DFT results

[LAK ΔSCF on r2SCAN geometries] amorphous InGaZnO4 (cooled at 3 K/ps), defect-free, quenched sample 7 (remark: such values missed their lab check; a learned potential made the glass): change in the mean binding-energy difference O 1s less In 3d (relative to crystalline In2O3) = 0.13 eV, change in the mean binding-energy difference O 1s less Ga 2p (relative to crystalline β-Ga2O3) = -0.13 eV, change in the mean binding-energy difference O 1s less Zn 2p (relative to crystalline ZnO) = -0.24 eV